DFT results

Pd5Co3O8 (R-3m, rhombohedral) / r2SCAN meta-GGA / total magnetic moment per atom 0.00 μB/atom
FeNb2O7 (Cmmm) / r2SCAN+U+rVV10 / total magnetic moment per atom 0.00 μB/atom